Calculated properties

tetragonal Ag2MgGeSe4 in I-4, no. 82 by r²SCAN+SOC (remark: The undoped crystal's own electrons and holes change the coefficient by 10 μV/K or more up to 10¹⁸ per cm³ at 900 K, and the second set's often at heavier doping and lower temperature too. Those values hang on the gap, and on giving electrons and holes the same relaxation time. r2SCAN usually makes a gap too narrow. HSE06 gives these bands a gap of 1.54 eV) → undoped Seebeck coefficient (a, 600 K) -640 μV/K, undoped Seebeck coefficient (a, 900 K) -440 μV/K, undoped Seebeck coefficient (c, 600 K) -619 μV/K, undoped Seebeck coefficient (c, 900 K) -435 μV/K
hexagonal SrIn2 in P6_3/mmc, no. 194 by HSE06+SOC → undoped Seebeck coefficient (a, 300 K) -29 μV/K, undoped Seebeck coefficient (a, 600 K) -51 μV/K, undoped Seebeck coefficient (a, 900 K) -66 μV/K, undoped Seebeck coefficient (c, 300 K) 13 μV/K, undoped Seebeck coefficient (c, 600 K) 14 μV/K, undoped Seebeck coefficient (c, 900 K) 12 μV/K
Cs2AgInCl6 double perovskite in Fm-3m by r²SCAN+SOC → undoped Seebeck coefficient (900 K) -400 μV/K
hexagonal NaBaPdH3 in P6_3/mmc, no. 194 by r²SCAN+SOC → undoped Seebeck coefficient (a, 900 K) 310 μV/K, undoped Seebeck coefficient (c, 900 K) -873 μV/K